First-principles data

crystal, space group, case, theory, remark, ΔEf [eV]
Ag₃Pt₅, #65, "neutral V_Pt (site 3 of 3), supercell size: 32 atoms, chemical potential limit: Pt-rich", r2SCAN meta-GGA, -, 1.00
Ga₂In₄P₃As₃, #115, "neutral V_As (next to 4 In), 24-atom supercell, elemental reference states", TM, doubtful: it includes the strain energy of another functional's geometry, 2.46
TaHf₂S₄Se₂, #156, "neutral Se_Ta, 36-atom supercell, elemental reference states", optB88-vdW, doubtful: it includes the strain energy of another functional's geometry, 3.52
TaHfK₂O₆, #225, "neutral Nᵢ, 40-atom supercell, elemental reference states", r2SCAN meta-GGA, doubtful, 0.88
GaNiTlF₆, #149, "neutral Niᵢ, 27-atom supercell, elemental reference states", r2SCAN meta-GGA, -, 3.15
Pt₃Fe₅, #65, "neutral V_Fe (site 3 of 3), supercell size: 32 atoms, chemical potential limit: Pt-rich", PET-OMat-S (machine-learned potential), -, 1.16
InGa2Al2P5, I-4m2, "neutral Cu interstitial, 30-atom cell, from the pure elements", GGA-PBEsol, -, 1.71
Al₃In₄As₄Sb₃, #160, "neutral V_As (site 1 of 4), 42-atom supercell, elemental reference states", r2SCAN+D3(BJ)-ATM, doubtful: it includes the strain energy of another functional's geometry, 2.55